Computed values

(10-12) grain boundary of ruthenium whose interstitial holes 1 and 3 are both filled by O
functional: r²SCAN
segregation energy per defect: -1.97 eV
grain boundary energy per unit area: -2.67 J m⁻²
excess volume ΔV/A: 1.21 Å
resistance-area product: 0.988 fΩ m²